Simulation summary

DFT-r2SCAN gives Ba2Cd2(PO4)2(TeO3) (P21/c, No. 14) a magnetization M of 0.00 μB per atom.
r2SCAN+rVV10 predicts that talc-1A (Mg3Si4O10(OH)2) has a magnetization M of 0.00 μB per atom.
DFT-r2SCAN gives Fe4Al (I4/m, No. 87) a magnetization M of 2.03 μB per atom.
DFT-r2SCAN gives ZnPo (F-43m, No. 216) a magnetization M of 0.00 μB per atom.
DFT-r2SCAN predicts that BaCu2SnS4 (I222, No. 23) has a magnetization M of 0.00 μB per atom.
DFT-HSE06 predicts that NaAg3HfS4 (P-43m, No. 215) has a magnetization M of 0.00 μB per atom.
r2SCAN+U gives ZnAl2O4 spinel a magnetization M of 0.00 μB per atom.
DFT-r2SCAN predicts that Ag16ZnGa6B8PoS32 (I-4) has a magnetization M of 0.00 μB per atom.
DFT-r2SCAN predicts that HfZr2C2 (C2/c, No. 15) has a magnetization M of 0.00 μB per atom.
r2SCAN+rVV10 gives K2PbTe2 (P21/c, No. 14) a magnetization M of 0.00 μB per atom.
r2SCAN+rVV10 gives BaSiP2 (I-42d) a magnetization M of 0.00 μB per atom.
DFT-r2SCAN gives Mg4NiSn (Immm, No. 71) a magnetization M of 0.00 μB per atom.
DFT-HSE06 gives tetragonal Cu3SnS4 a magnetization M of 0.00 μB per atom.
DFT-r2SCAN gives Ca2PdAg (P4/mmm, No. 123) a magnetization M of 0.00 μB per atom.
r2SCAN+U gives YMnW2O8 (Pc, No. 7) a magnetization M of 0.00 μB per atom.
DFT-r2SCAN gives Sc4GeS2 (Cmcm, No. 63) a magnetization M of 0.00 μB per atom.
r2SCAN+rVV10 predicts that HfTiInN (P-3m1) has a magnetization M of 0.00 μB per atom.
r2SCANh gives BiCu2Mg28AlO32 (Cmmm, No. 65) a magnetization M of 0.00 μB per atom.
r2SCAN0 gives Ba23Sr8CdO32 (P4/mmm, No. 123) a magnetization M of 0.00 μB per atom.
HSEsol gives Mg4Cd12Te15Se (R3m, No. 160) a magnetization M of 0.00 μB per atom.
r2SCAN+rVV10 gives PrZn (P63/mmc, No. 194) (remark: 4f moments left out) a magnetization M of 0.00 μB per atom.
r2SCAN+rVV10 predicts that Rb2(N3)Br (P4/mbm) has a magnetization M of 0.00 μB per atom.
DFT-HSE06 predicts that Ra2Ta2O7 (Cmcm, No. 63) has a magnetization M of 0.00 μB per atom.
DFT-r2SCAN gives Nb12Ga3Ge (Pmmm, No. 47) a magnetization M of 0.00 μB per atom.